DFT results

Calculations on one impact of a neutral 25 eV Cl atom on β-Si3N4(0001) (clean, reconstructed surface) (normal impact, 0.1 Å off the highest Si site, straight-line path 0.10 Å from an Si 0.6 Å beneath the top and 1.66 Å from an N at the top, slab temperature 0 K) with r2SCAN molecular dynamics (remark: one trajectory, not a mean) yield a greatest depth of the Cl (below the host's highest atom, negative above it) of -0.64 Å, a closest approach of the projectile to any N atom of 1.93 Å, a closest approach of the projectile to any Si atom of 1.41 Å, a greatest recoil energy of any of the slab's Si atoms of 13.82 eV and a greatest recoil energy of any of the slab's N atoms of 5.90 eV.

Calculations on one impact of a neutral 5 eV Cl atom on Br-terminated Si(100)-(2×1) (one Br per dimer atom) (normal incidence, b(Br) = 0.93 Å and b(Si) = 0.70 Å, with Br 2.1 Å above the top and Si at it, T_s = 0 K) with r2SCAN molecular dynamics (remark: one trajectory, not a mean) yield a greatest depth of the Cl (below the host's highest atom, negative above it) of -3.42 Å, a closest approach of the projectile to any Br atom of 1.87 Å, a greatest recoil energy of any of the slab's Si atoms of 0.23 eV and a greatest recoil energy of any of the slab's Br atoms of 2.50 eV.